DFT-r2SCAN run on Sr11Mg2Si10 (#12) finished: cell volume per atom = 28.0 Å3/atom